At the GW (G0W0 from PBE) level, zinc-blende SiGe (F-43m) shows a computed bandgap of 1.02 eV. Experiment gives Si0.5Ge0.5 (alloy, amorphous) an optical gap of 1.43 eV (film, hydrogenated a-Si,Ge:H, about 50 at.% Ge, magnetron sputtered, Tauc plot). According to PBE+D3(BJ), cubic mercury(II) fluoride (at a pressure of 2.5 GPa) (remark: without LO-TO splitting) has a highest-frequency Γ mode without LO–TO splitting of 247 cm-1. At the GGA-PBE level, InGa2AlO6 (Cm) ((001) in-plane biaxial strain of +1.6%, no out-of-plane cell relaxation) shows a computed bandgap of 2.16 eV. According to r²SCAN, Li3Bi (Fm-3m) (at 2 GPa) has an electron band mass of 0.34 m₀.